First-principles data

- Li2Ce2Cu8Al7 (C2/m): DFT-PBE net magnetic moment 0.0 μB/atom
- Li2Mn3V2Cl12 (P312, trigonal): DFT-PBE net magnetic moment 0.5 μB/atom
- LiGaP2S6 (P-31c): r2SCAN+rVV10 net magnetic moment 0.0 μB/atom
- NiIrTaTe2 (Pnma, orthorhombic): r2SCAN+rVV10 net magnetic moment 0.0 μB/atom